## YScCS [R3m], (11-20) surface, 3.6 Å film
HSE results
theoretical band gap: 2.07 eV

## Fe₃Co₂Pd [P4/mmm]
HSE results
theoretical band gap: 0.00 eV